Calculated properties

When the band of the Si-O stretch of OH bonded to Al and Si (one mode per cell) at the reacting site after the step Al-O-H* + HfCl4 → Al-O-HfCl3* + HCl (earlier: AlMe3 monomer binds at O-H and loses Me as CH4, then H2O replaces the grafted group's Me with OH, releasing CH4 (twice)) on hydroxylated α-cristobalite SiO2(101) (single silanols, 4.9 OH/nm²) (cell area 1.6 nm²) is calculated with GGA-PBEsol (remark: such values missed their lab check in r2SCAN+rVV10; the product may have lower forms), the harmonic frequency is 834 cm^-1.